Relaxed structures from a DFT study of As on Si's site at the perfect 60° dislocation in Si (Fd-3m)

They can include metastable forms and reference structures, such as a clean host or a free molecule. Learned potentials proposed many of the starting structures, and made any amorphous part.

The defect in the dipole's cell (AsSi575, net moment 1 μB), relaxed in r2SCAN:
576
Lattice="18.2425 -18.9558 -1.0481 21.6862 18.9558 0.6063 0 0 15.3992" pbc="T T T"
Si 23.818 -0.405 -0.182
Si 25.959 0.436 -0.196
Si 17.624 -2.763 -0.062
Si 19.831 -16.199 0.006
Si 22.111 -15.396 0.02
Si 20.049 -6.721 0.05
Si 22.261 -5.924 0.048
Si 15.474 -3.599 0.006
Si 22.105 -3.56 -0.034
Si 24.314 -2.74 -0.016
Si 15.5 -15.436 0.062
Si 15.647 -13.085 0.132
Si 22.279 -13.029 0.069
Si 24.55 -12.266 0.111
Si 17.851 -12.249 0.086
Si 17.894 -9.891 0.105
Si 24.596 -9.873 0.108
Si 20.104 -9.083 0.08
Si 13.497 -6.835 0.144
Si 26.844 -6.649 0.121
Si 15.639 -5.952 0.085
Si 29.1 -3.308 0.137
Si 11.292 -3.178 0.142
Si 13.542 -9.154 0.173
Si 26.851 -9.075 0.167
Si 29.096 -5.763 0.185
Si 11.34 -9.883 0.341
Si 31.541 -2.644 0.349
Si 10.886 -0.93 0.329
Si 32.244 -0.339 0.443
Si 9.124 -6.14 0.481
Si 38.797 -0.431 0.51
Si 34.517 0.389 0.514
Si 6.908 -6.777 0.604
Si 9.136 -3.854 0.588
Si 34.969 2.723 0.724
Si 4.977 -2.741 0.756
Si 30.851 3.863 0.904
Si 33.035 6.764 0.877
Si 5.425 -0.405 0.969
Si 7.7 0.313 1.037
Si 1.14 0.417 0.972
Si 30.808 6.149 1.002
Si 29.066 0.892 1.141
Si 8.398 2.621 1.132
Si 28.596 9.872 1.141
As 28.636 3.187 1.344
Si 10.839 3.289 1.341
Si 10.841 5.743 1.295
Si 26.429 6.825 1.338
Si 13.086 9.057 1.314
Si 26.395 9.145 1.308
Si 24.293 13.072 1.349
Si 17.675 5.909 1.432
Si 24.289 5.942 1.396
Si 13.092 6.632 1.359
Si 19.885 6.708 1.431
Si 19.833 9.071 1.4
Si 15.34 9.857 1.373
Si 22.043 9.879 1.376
Si 15.387 12.25 1.37
Si 22.088 12.238 1.396
Si 17.658 13.014 1.412
Si 24.444 15.424 1.419
Si 15.621 2.723 1.495
Si 22.304 2.744 1.542
Si 17.829 3.544 1.515
Si 24.451 3.59 1.473
Si 17.827 15.38 1.461
Si 20.107 16.186 1.475
Si 13.972 -0.459 1.673
Si 20.536 -0.415 1.727
Si 16.111 0.386 1.662
Si 22.714 0.404 1.735
Si 27.177 -0.286 1.758
Si 18.767 -15.396 1.943
Si 18.754 -3.569 1.88
Si 25.548 -3.491 1.941
Si 14.373 -2.809 1.925
Si 20.939 -2.762 1.868
Si 16.536 -16.244 1.967
Si 18.938 -13.037 2
Si 21.174 -12.233 1.995
Si 21.224 -9.866 2.005
Si 16.799 -9.098 2.035
Si 23.462 -9.075 2.022
Si 16.738 -6.745 2.011
Si 23.424 -6.695 1.985
Si 18.922 -5.928 1.966
Si 25.659 -5.878 2.022
Si 12.359 -3.906 2.046
Si 27.795 -2.603 1.997
Si 14.588 -12.263 2.065
Si 14.615 -9.926 2.094
Si 27.974 -9.923 2.11
Si 30.229 -6.624 2.135
Si 12.434 -6.189 2.122
Si 32.516 -5.888 2.243
Si 10.239 -9.161 2.306
Si 32.641 -3.503 2.282
Si 34.983 -2.77 2.346
Si 31.192 0.712 2.264
Si 10.227 -6.86 2.366
Si 35.511 -0.443 2.436
Si 8.116 -2.948 2.548
Si 37.774 0.377 2.454
Si 5.858 -5.958 2.552
Si 5.927 -3.63 2.649
Si 33.98 3.612 2.663
Si 10.84 -0.898 2.775
Si 31.772 2.933 2.774
Si 34.066 5.943 2.775
Si 2.184 -0.395 2.898
Si 4.468 0.413 2.937
Si 8.561 -0.666 2.957
Si 4.955 2.747 2.993
Si 29.725 6.837 2.986
Si 29.698 9.141 3.038
Si 7.299 3.469 3.059
Si 7.422 5.859 3.092
Si 27.554 6.073 3.242
Si 9.708 6.599 3.197
Si 11.961 9.899 3.22
Si 25.304 9.94 3.228
Si 12.147 2.623 3.321
Si 14.284 5.874 3.305
Si 16.518 6.688 3.345
Si 23.186 6.731 3.321
Si 16.479 9.067 3.308
Si 23.132 9.085 3.295
Si 18.717 9.856 3.325
Si 18.767 12.223 3.334
Si 25.337 12.267 3.26
Si 21.005 13.028 3.331
Si 25.538 2.784 3.414
Si 14.394 3.491 3.384
Si 21.174 3.558 3.448
Si 27.603 3.753 3.436
Si 21.004 5.916 3.363
Si 21.179 15.388 3.39
Si 23.419 16.224 3.373
Si 12.686 0.304 3.501
Si 18.991 2.745 3.461
Si 17.219 -0.425 3.63
Si 19.383 0.399 3.623
Si 23.924 -0.394 3.682
Si 26.094 0.484 3.694
Si 22.109 -3.554 3.814
Si 17.633 -2.768 3.795
Si 24.326 -2.741 3.838
Si 19.831 -16.196 3.857
Si 15.479 -15.435 3.897
Si 22.108 -15.388 3.869
Si 22.278 -13.024 3.918
Si 17.849 -12.251 3.933
Si 20.104 -9.083 3.928
Si 20.051 -6.718 3.896
Si 15.64 -5.957 3.941
Si 22.265 -5.921 3.896
Si 15.486 -3.602 3.851
Si 11.215 -2.999 3.856
Si 15.64 -13.081 3.97
Si 24.548 -12.262 3.957
Si 17.893 -9.891 3.953
Si 24.596 -9.871 3.956
Si 26.85 -9.075 4.015
Si 13.511 -6.872 4.049
Si 26.841 -6.65 3.97
Si 29.09 -5.764 4.03
Si 29.085 -3.312 3.982
Si 13.548 -9.183 4.053
Si 11.341 -9.904 4.197
Si 31.506 -2.646 4.187
Si 32.066 -0.312 4.213
Si 9.133 -6.095 4.319
Si 34.412 0.402 4.321
Si 6.918 -6.75 4.446
Si 9.128 -3.795 4.412
Si 38.808 -0.437 4.365
Si 5.003 -2.742 4.623
Si 34.936 2.725 4.559
Si 33.026 6.743 4.738
Si 1.129 0.423 4.817
Si 30.816 3.788 4.775
Si 5.526 -0.417 4.859
Si 30.812 6.087 4.869
Si 7.872 0.292 4.975
Si 8.431 2.627 4.993
Si 28.598 9.897 4.988
Si 10.847 5.747 5.15
Si 26.422 6.861 5.141
Si 26.393 9.173 5.128
Si 10.854 3.297 5.199
Si 24.294 5.945 5.24
Si 13.096 6.633 5.21
Si 13.087 9.057 5.165
Si 15.341 9.855 5.225
Si 22.044 9.879 5.228
Si 15.389 12.246 5.223
Si 22.09 12.239 5.248
Si 24.299 13.068 5.211
Si 15.611 2.723 5.343
Si 28.74 2.972 5.332
Si 24.447 3.592 5.337
Si 17.672 5.906 5.284
Si 19.884 6.705 5.285
Si 19.833 9.07 5.252
Si 17.66 13.009 5.262
Si 17.829 15.372 5.312
Si 24.46 15.423 5.283
Si 20.106 16.182 5.324
Si 22.301 2.751 5.384
Si 17.826 3.539 5.366
Si 13.84 -0.504 5.496
Si 16.008 0.375 5.498
Si 20.55 -0.415 5.557
Si 22.715 0.409 5.551
Si 18.76 -3.572 5.733
Si 20.943 -2.762 5.719
Si 27.251 -0.325 5.687
Si 16.518 -16.238 5.807
Si 18.757 -15.4 5.79
Si 18.932 -13.041 5.849
Si 21.17 -12.237 5.846
Si 23.417 -6.704 5.836
Si 18.93 -5.929 5.817
Si 12.287 -3.738 5.809
Si 25.541 -3.509 5.797
Si 14.375 -2.812 5.763
Si 14.604 -12.278 5.921
Si 21.22 -9.87 5.855
Si 16.805 -9.096 5.886
Si 23.458 -9.083 5.872
Si 16.747 -6.741 5.861
Si 12.386 -6.063 5.938
Si 25.652 -5.892 5.875
Si 27.789 -2.644 5.859
Si 14.633 -9.952 5.954
Si 27.975 -9.917 5.96
Si 30.228 -6.616 5.983
Si 10.242 -9.144 6.145
Si 32.514 -5.875 6.087
Si 32.639 -3.485 6.122
Si 10.219 -6.84 6.205
Si 34.981 -2.763 6.187
Si 35.469 -0.429 6.245
Si 31.379 0.648 6.229
Si 37.752 0.382 6.282
Si 5.875 -5.953 6.408
Si 8.178 -2.948 6.422
Si 29.1 0.869 6.414
Si 5.972 -3.621 6.514
Si 34.014 3.617 6.532
Si 31.826 2.931 6.636
Si 34.084 5.945 6.631
Si 2.163 -0.391 6.728
Si 4.429 0.424 6.747
Si 4.954 2.752 6.835
Si 29.713 6.853 6.819
Si 8.762 -0.723 6.916
Si 7.298 3.484 6.899
Si 7.42 5.869 6.937
Si 29.702 9.153 6.878
Si 9.708 6.606 7.045
Si 27.575 3.892 7.132
Si 27.508 6.175 7.061
Si 23.139 9.086 7.145
Si 11.961 9.905 7.069
Si 25.323 9.914 7.087
Si 25.356 12.252 7.115
Si 12.15 2.592 7.18
Si 14.392 3.481 7.238
Si 14.281 5.866 7.158
Si 21.014 5.914 7.214
Si 16.515 6.683 7.196
Si 23.197 6.733 7.171
Si 16.477 9.062 7.158
Si 18.714 9.853 7.176
Si 18.765 12.22 7.186
Si 21.001 13.025 7.182
Si 21.171 15.384 7.238
Si 23.404 16.228 7.215
Si 18.997 2.745 7.311
Si 25.565 2.79 7.256
Si 21.181 3.554 7.301
Si 17.219 -0.42 7.445
Si 12.749 0.277 7.425
Si 23.822 -0.405 7.518
Si 19.396 0.398 7.453
Si 25.961 0.44 7.51
Si 17.625 -2.762 7.638
Si 19.828 -16.199 7.706
Si 22.109 -15.396 7.72
Si 20.049 -6.722 7.749
Si 22.261 -5.925 7.748
Si 15.475 -3.598 7.706
Si 22.105 -3.561 7.665
Si 24.314 -2.741 7.685
Si 15.496 -15.437 7.762
Si 15.646 -13.085 7.832
Si 22.278 -13.03 7.769
Si 24.55 -12.267 7.81
Si 17.85 -12.25 7.785
Si 17.893 -9.891 7.804
Si 24.596 -9.874 7.807
Si 20.104 -9.084 7.78
Si 13.499 -6.833 7.843
Si 26.844 -6.65 7.821
Si 15.641 -5.95 7.785
Si 29.098 -3.308 7.84
Si 11.293 -3.178 7.842
Si 13.544 -9.151 7.872
Si 26.851 -9.075 7.866
Si 29.095 -5.762 7.885
Si 11.345 -9.881 8.04
Si 31.538 -2.64 8.049
Si 10.886 -0.929 8.029
Si 32.241 -0.334 8.147
Si 9.124 -6.14 8.181
Si 38.795 -0.43 8.209
Si 34.514 0.391 8.214
Si 6.908 -6.778 8.303
Si 9.137 -3.854 8.287
Si 34.965 2.725 8.424
Si 4.977 -2.741 8.456
Si 30.804 3.843 8.593
Si 33.034 6.769 8.578
Si 5.425 -0.406 8.668
Si 7.701 0.313 8.737
Si 1.139 0.417 8.671
Si 30.819 6.128 8.701
Si 8.398 2.621 8.832
Si 28.596 9.871 8.84
Si 29.052 0.91 8.858
Si 28.65 3.159 9.034
Si 10.839 3.289 9.04
Si 10.841 5.743 8.995
Si 26.438 6.821 9.036
Si 13.085 9.058 9.013
Si 26.397 9.139 9.007
Si 24.294 13.07 9.05
Si 17.676 5.909 9.132
Si 24.297 5.937 9.095
Si 13.092 6.632 9.058
Si 19.887 6.707 9.131
Si 19.834 9.07 9.1
Si 15.34 9.857 9.072
Si 22.044 9.878 9.076
Si 22.089 12.238 9.095
Si 15.387 12.251 9.069
Si 17.658 13.015 9.111
Si 24.444 15.423 9.118
Si 15.623 2.723 9.195
Si 22.311 2.746 9.241
Si 17.832 3.545 9.215
Si 24.46 3.585 9.173
Si 17.826 15.382 9.161
Si 20.106 16.186 9.175
Si 13.973 -0.458 9.373
Si 20.538 -0.415 9.427
Si 16.112 0.387 9.362
Si 22.715 0.404 9.434
Si 27.188 -0.298 9.456
Si 18.764 -15.397 9.644
Si 18.754 -3.569 9.579
Si 25.545 -3.5 9.642
Si 14.373 -2.809 9.625
Si 20.939 -2.762 9.568
Si 16.531 -16.243 9.668
Si 18.937 -13.038 9.699
Si 21.173 -12.234 9.695
Si 21.222 -9.868 9.705
Si 16.799 -9.098 9.735
Si 23.459 -9.079 9.722
Si 16.738 -6.745 9.71
Si 23.421 -6.7 9.684
Si 18.922 -5.928 9.666
Si 25.655 -5.884 9.722
Si 12.36 -3.906 9.746
Si 27.786 -2.612 9.699
Si 14.586 -12.264 9.765
Si 14.616 -9.927 9.793
Si 27.974 -9.923 9.81
Si 30.228 -6.624 9.834
Si 12.434 -6.189 9.821
Si 32.515 -5.887 9.942
Si 10.239 -9.161 10.003
Si 32.639 -3.502 9.98
Si 34.982 -2.768 10.046
Si 31.178 0.705 9.967
Si 10.228 -6.861 10.065
Si 35.509 -0.441 10.135
Si 8.116 -2.948 10.248
Si 37.772 0.378 10.154
Si 5.858 -5.958 10.252
Si 5.927 -3.63 10.349
Si 33.972 3.609 10.366
Si 10.84 -0.898 10.475
Si 31.768 2.93 10.453
Si 34.066 5.94 10.472
Si 2.183 -0.395 10.598
Si 4.468 0.412 10.637
Si 8.561 -0.666 10.657
Si 4.954 2.747 10.692
Si 29.721 6.832 10.673
Si 29.699 9.135 10.735
Si 7.298 3.468 10.758
Si 7.421 5.859 10.792
Si 27.556 6.054 10.941
Si 9.708 6.599 10.896
Si 11.961 9.899 10.919
Si 25.306 9.936 10.927
Si 12.147 2.623 11.021
Si 14.284 5.874 11.005
Si 16.518 6.688 11.044
Si 23.189 6.73 11.017
Si 16.479 9.068 11.007
Si 23.134 9.084 10.994
Si 18.717 9.856 11.024
Si 18.767 12.223 11.034
Si 25.338 12.264 10.96
Si 21.005 13.028 11.031
Si 25.561 2.794 11.114
Si 14.395 3.492 11.083
Si 21.18 3.557 11.148
Si 27.643 3.729 11.06
Si 21.007 5.915 11.063
Si 21.179 15.388 11.089
Si 23.419 16.224 11.072
Si 12.686 0.304 11.2
Si 18.996 2.746 11.163
Si 17.22 -0.425 11.33
Si 19.384 0.399 11.322
Si 23.926 -0.394 11.382
Si 26.093 0.486 11.381
Si 22.108 -3.555 11.514
Si 17.633 -2.768 11.494
Si 24.324 -2.741 11.536
Si 19.831 -16.196 11.557
Si 15.476 -15.436 11.601
Si 22.108 -15.388 11.569
Si 22.277 -13.025 11.618
Si 17.848 -12.252 11.633
Si 20.104 -9.084 11.628
Si 20.05 -6.719 11.596
Si 15.64 -5.957 11.64
Si 22.264 -5.922 11.596
Si 15.486 -3.602 11.551
Si 11.215 -2.999 11.556
Si 15.639 -13.082 11.669
Si 24.548 -12.263 11.657
Si 17.892 -9.891 11.653
Si 24.595 -9.872 11.655
Si 26.85 -9.076 11.715
Si 13.512 -6.872 11.748
Si 26.84 -6.651 11.669
Si 29.089 -5.766 11.73
Si 29.084 -3.316 11.679
Si 13.548 -9.183 11.752
Si 11.341 -9.904 11.895
Si 31.505 -2.648 11.887
Si 32.069 -0.314 11.904
Si 9.133 -6.095 12.018
Si 34.412 0.401 12.023
Si 6.918 -6.751 12.145
Si 9.128 -3.795 12.111
Si 38.808 -0.437 12.065
Si 5.002 -2.742 12.322
Si 34.933 2.725 12.259
Si 33.026 6.742 12.434
Si 1.128 0.423 12.517
Si 30.818 3.787 12.459
Si 5.526 -0.417 12.558
Si 30.811 6.086 12.557
Si 7.872 0.292 12.674
Si 8.431 2.627 12.692
Si 28.599 9.896 12.683
Si 10.846 5.747 12.849
Si 26.425 6.858 12.83
Si 26.395 9.171 12.83
Si 10.854 3.297 12.899
Si 24.296 5.946 12.94
Si 13.095 6.633 12.91
Si 13.087 9.058 12.864
Si 15.341 9.855 12.924
Si 22.044 9.879 12.926
Si 15.389 12.246 12.922
Si 22.09 12.24 12.947
Si 24.299 13.068 12.91
Si 15.611 2.723 13.042
Si 28.736 2.978 13.006
Si 24.454 3.593 13.025
Si 17.672 5.906 12.983
Si 19.884 6.705 12.983
Si 19.833 9.07 12.951
Si 17.659 13.009 12.962
Si 17.829 15.373 13.011
Si 24.46 15.423 12.982
Si 20.106 16.182 13.023
Si 22.306 2.752 13.088
Si 17.826 3.539 13.065
Si 13.84 -0.504 13.196
Si 16.007 0.375 13.197
Si 22.714 0.408 13.248
Si 20.55 -0.415 13.257
Si 18.759 -3.572 13.432
Si 20.943 -2.762 13.418
Si 27.246 -0.326 13.378
Si 16.521 -16.239 13.507
Si 18.76 -15.4 13.491
Si 18.933 -13.041 13.549
Si 21.171 -12.237 13.546
Si 23.417 -6.703 13.535
Si 18.93 -5.93 13.517
Si 12.287 -3.738 13.509
Si 25.541 -3.509 13.494
Si 14.375 -2.812 13.462
Si 14.604 -12.279 13.621
Si 21.22 -9.87 13.555
Si 16.804 -9.096 13.586
Si 23.458 -9.083 13.572
Si 16.746 -6.742 13.561
Si 12.386 -6.063 13.637
Si 25.652 -5.892 13.574
Si 27.79 -2.645 13.556
Si 14.632 -9.952 13.653
Si 27.975 -9.917 13.659
Si 30.229 -6.617 13.682
Si 10.243 -9.143 13.843
Si 32.515 -5.878 13.788
Si 32.64 -3.488 13.82
Si 10.218 -6.84 13.904
Si 34.982 -2.764 13.888
Si 35.471 -0.43 13.944
Si 31.379 0.64 13.924
Si 37.753 0.382 13.984
Si 5.875 -5.952 14.107
Si 8.178 -2.948 14.121
Si 29.099 0.879 14.089
Si 5.972 -3.621 14.213
Si 34.011 3.618 14.237
Si 31.819 2.926 14.323
Si 34.082 5.946 14.327
Si 2.164 -0.391 14.428
Si 4.429 0.425 14.446
Si 4.954 2.753 14.534
Si 29.716 6.856 14.507
Si 8.761 -0.723 14.615
Si 7.299 3.484 14.599
Si 7.421 5.869 14.637
Si 29.702 9.158 14.576
Si 9.708 6.606 14.745
Si 27.549 3.904 14.777
Si 27.51 6.191 14.765
Si 23.138 9.088 14.845
Si 11.962 9.904 14.769
Si 25.321 9.916 14.785
Si 25.355 12.254 14.815
Si 12.149 2.592 14.879
Si 14.391 3.481 14.937
Si 14.28 5.866 14.857
Si 21.012 5.914 14.913
Si 16.514 6.683 14.895
Si 23.195 6.734 14.867
Si 16.477 9.062 14.857
Si 18.714 9.853 14.875
Si 18.764 12.22 14.885
Si 21 13.025 14.881
Si 21.171 15.384 14.938
Si 23.404 16.229 14.914
Si 18.995 2.745 15.011
Si 25.553 2.784 14.96
Si 21.179 3.554 14.999
Si 17.218 -0.421 15.145
Si 12.749 0.277 15.125
Si 19.395 0.398 15.153
